- Cu5Te2 in R-3m: rev-vdW-DF2 mass per unit volume 7.78 g/cc, energy above the lowest-energy combination of other phases 17 meV per atom, D(E_F) 0.39 per eV per atom
- V2WRe2 in I4mm, no spin: r2SCAN mass per unit volume 15.34 g/cc, cohesive energy of the solid 6.80 eV atom⁻¹, D(E_F) 0.51 per eV per atom
- CaRu2GeAs in I4mm: r2SCAN+rVV10 mass per unit volume 7.28 g/cc, energy above the lowest-energy combination of other phases -15 meV per atom, cohesive energy of the solid 5.21 eV atom⁻¹, D(E_F) 0.53 per eV per atom
- tantalum iron boride Ta2FeB7 in R-3m: r2SCAN mass per unit volume 9.68 g/cc, energy above the lowest-energy combination of other phases 110 meV per atom, cohesive energy of the solid 6.82 eV atom⁻¹, D(E_F) 0.26 per eV per atom
- KBe2AsSe in I4mm: rev-vdW-DF2 mass per unit volume 3.59 g/cc, energy above the lowest-energy combination of other phases -17 meV per atom
- BPO3F2 in Cc: PBE mass per unit volume 2.37 g/cc, energy above the lowest-energy combination of other phases -9 meV per atom, cohesive energy of the solid 5.49 eV atom⁻¹
- Na2TiTeO6 in P21/c: r2SCAN mass per unit volume 4.84 g/cc, energy above the lowest-energy combination of other phases 18 meV per atom, cohesive energy of the solid 4.73 eV atom⁻¹
- intermetallic Co3Ni2Pt in C2/m: r2SCAN mass per unit volume 11.73 g/cc, cohesive energy of the solid 4.89 eV atom⁻¹, D(E_F) 0.94 per eV per atom
- MnFeO3 in C2: PBE+U mass per unit volume 4.98 g/cc [lab value: MnFeO3 (bixbyite, Ia-3): density 4.945 g/cm³]
- indium aluminum nitride In3AlN4 in Pmn21: r2SCAN mass per unit volume 6.30 g/cc, energy above the lowest-energy combination of other phases 16 meV per atom, cohesive energy of the solid 4.21 eV atom⁻¹
- tungsten nickel carbide W2NiC2 in I4/mmm, NSP calculation: r2SCAN mass per unit volume 13.77 g/cc, cohesive energy of the solid 7.01 eV atom⁻¹, D(E_F) 0.52 per eV per atom
- ZnS in Pmn21: r2SCAN mass per unit volume 4.05 g/cc, energy above the lowest-energy combination of other phases 30 meV per atom, cohesive energy of the solid 3.17 eV atom⁻¹ [lab value: ZnS (phase not stated): cohesive energy 3.18 eV per atom (bulk 3D crystal); ZnS (wurtzite, P63mc): density 4.088 g/cm³]